When δ-TiCu is calculated with vdW-DF-cx, the C33 is 184.8 GPa, the C44 is 85.66 GPa and the Poisson's ratio from the Hill-averaged bulk and shear moduli is 0.412. Measurements on TiCu (amorphous) find a Poisson's ratio of 0.36 (293 K).